1. SrCaAuO2Cl (P2/m): DFT-HSE06 calculated band gap 3.98 eV